{"compound": "Ti2S3Te", "space_group": "P3m1", "method": "r2SCAN+D3(BJ)", "K0 [GPa]": 39}